Calculated properties

Task: estimate the PBEsol result for α-TiPt(100) (11.6 Å thick film).
Answer: work function Φ 4.35 eV

Task: estimate the PBE result for the (110) surface of rock-salt CdTe in Fm-3m (6.4 Å film).
Answer: mean distance to the closest neighbouring atom 3.006 angstrom, film thickness t from the outermost nuclear positions 4.330 angstrom and shortest interatomic distance 2.950 angstrom

Q: What does PBEsol give for neutral germanium on the selenium site in a sheet of ordered GeS<sub>0.5</sub>Se<sub>0.5</sub> (vs. pure elements, 32 atoms/cell)?
A: The E<sub>form</sub> is 2.06 eV.

Task: estimate the r2SCAN result for a free-standing 2D crystal of tetragonal ordered NiSe<sub>0.5</sub>Te<sub>0.5</sub> in #99 (2-layer-thick film).
Answer: N(E) within ~0.2 eV of E<sub>F</sub> 1.040 states/eV per atom

Q: What does LAK give for wurtzite aluminum phosphide(10-10) (10.1 Å thick film) (remark: doubtful: it includes the strain energy of another functional's geometry)?
A: The specific surface energy is 0.97 J/m2.

Q: What does PBE give for silicon on the gallium site (next to 2 Bi and 2 Sb) in tetragonal Ga<sub>4</sub>Sb<sub>3</sub>Bi in #115 (1 in every 16 substituted)?
A: The lattice parameter a is 4.488 angstrom, the length of lattice vector c is 12.31 angstrom, the ⟨d⟩ from the doped site to its 4 NNs is 2.703 angstrom and the ΔV<sub>atom</sub>/V<sub>atom</sub> is 0.251 %.

Q: What does PBEsol give for BAlAsSb in Cm?
A: The volume is 20.6 A^3/atom.

Q: What does PBE+D3(BJ) give for a free-standing 2D crystal of trigonal hafnium ditelluride in #164 (3-layer-thick film)?
A: The mean distance to the closest neighbouring atom is 2.872 angstrom, the thickness d from the bottommost to the topmost atom is 16.81 angstrom and the average layer-to-layer distance is 6.600 angstrom.

Q: What does PET-OMAD-S (machine-learned potential) give for tetragonal ordered Ti<sub>0.5</sub>Zr<sub>0.5</sub>C(110) in #123 (6.8 Å thick film)?
A: The specific surface energy is 1.74 J/m2.

Q: What does r2SCAN give for hexagonal Ag<sub>2</sub>Cd in #194 (remark: doubtful: it includes the strain energy of another functional's geometry)?
A: The formation energy from the elements is 0.05 eV per atom.

Q: What does PBEsol give for magnesium on the lithium site in orthorhombic LiC in #71 (1-in-32 doping, with -1% equibiaxial strain parallel to (001))?
A: The calculated widest DOS gap near the Fermi level E<sub>F</sub> is 3.059 eV and the calculated energy gap between occupied and unoccupied states is 0.000 eV.

Task: estimate the PBEsol result for the (10-10) surface of cinnabar-type HgSe in P3121 (6.2 Å film).
Answer: ionization energy 5.31 eV
Experiment gives HgSe (F-43m) an ionisation energy of 5.8 eV (photoelectric threshold).